HSE06 run on cubic Y₂O₃ in No. 206, Ge–Ge complex (Ge_{Y}–Ge_{Y}), charge +1, spin 1/2, on the Y site with 6 O at a mean 2.28 Å and the Y site with 6 O at a mean 2.28 Å, about C1 symmetry, nucleus: O with 1 Ge at 1.85 Å and 3 Y at 2.36 to 2.47 Å, 1.85 Å from the atom with the most spin (remark: this charge is never the stable one) finished: principal ¹⁷O hyperfine value (smallest in size) = -22.3 MHz, principal ¹⁷O hyperfine value (middle in size) = -22.5 MHz, principal ¹⁷O hyperfine value (largest in size) = -52.2 MHz, core-polarization part of the isotropic ¹⁷O hyperfine coupling = 7.48 MHz
r²SCAN run on Si in No. 227, interstitial Cl in the core of the full 60° dislocation, Burgers vector 1/2⟨110⟩, line along ⟨110⟩, glide plane (111), core structure: glide set, with a 5/7 ring and its core atoms paired along the line, one defect per 15.4 Å of line (remark: not checked against measurements) finished: transition level above the bulk valence band (+1/0, in the bulk) = 0.74 eV
RPBE on rescaled rev-vdW-DF2 geometries run on substitutional Ga at a site 4.4 Å below the Ru(101̄1) surface (remark: the same calculation in rev-vdW-DF2 missed its lab check on pure metals) finished: substitution energy (Ga taken from gaseous GaH3 minus 3/2 H2, Ru returned to solid Ru) = -1.20 eV
PBEsol on HSE06 geometries run on polar orthorhombic HfO₂ in No. 29, Y–Ti complex (Y_{Hf}–Ti_{Hf}), charge 0, spin 1/2, about C1 symmetry, nucleus: Hf with 7 O at 2.04 to 2.22 Å, 3.19 Å from the atom with the most spin (remark: a lower, rearranged state exists; the electron may be partly the host's own) finished: net spin on the atom (in its Voronoi cell) = -0.003 electrons